DFT results

| Formula | Case | Method | Remark | q(EF = E_VBM), Si0.75Ge0.25 [e] | Equilibrium charge state with EF at the conduction band edge of Si0.75Ge0.25 [e] |
|---|---|---|---|---|---|
| Si vacancy with added H near the interface of pseudomorphic Si0.75Ge0.25 on Si(001) | depth in Si0.75Ge0.25 = 3.4 Å, relative to interface 1 | TASK | one site in one model; shallow levels aren't counted | 0.00 | -1 |